{"compound": "Ga2S2Te", "space_group": "Cc", "method": "B1WC", "calculated band gap [eV]": 2.7}
{"compound": "tin molybdenum sulfide (SnMoS4)", "space_group": "Cm, #8", "method": "TM", "calculated band gap [eV]": 0.0}
{"compound": "V2CuGa intermetallic", "space_group": "Pmmm, #47", "method": "r2SCAN meta-GGA", "calculated band gap [eV]": 0.0}
{"compound": "barium calcium niobium oxide (Ba2CaNbO6)", "space_group": "C2/m, #12", "system": "-4.5% uniaxial strain along [100], other dimensions held", "method": "DFT (PBEsol)", "calculated band gap [eV]": 0.0}